K2Se3 (potassium triselenide) in #36 by r²SCAN+rVV10 → calculated Eg 0.93 eV
TeI2 (tellurium diiodide) in #58 by r2SCAN meta-GGA → density 5.00 g/cm³, energy relative to competing phases 74 meV per atom, cohesive energy per atom 1.64 eV per atom